First-principles data

crystal, space group, method, fraction of the phonon thermal conductivity carried by interband tunneling at 300 K (r2SCAN BTE) [%], "κL,max/κL,min at 300 K (r2SCAN, BTE)", smallest eigenvalue of the κL tensor at 300 K (r2SCAN-BTE) [W m-1 K-1], mean phonon Γ/ω at 300 K (r2SCAN BTE) [%], "r²SCAN+rVV10 κl,avg at T = 300 K [W m-1 K-1]"
NiAs-type MgSe, P6_3/mmc, Boltzmann equation in r²SCAN+rVV10, 3.00, 1.45, 4.70, 2.57, 5.4